Calculated properties

| formula | system | method | remark | ΔE of reaction with adsorbates at infinite separation [eV] |
|---|---|---|---|---|
| reaction Al(acac)(CH3)2* → Al(CH3)2* + acac* on Mo(321) | acac: acetylacetonate | RPBE//rev-vdW-DF2 | this method puts whole depositions too far uphill | 0.01 |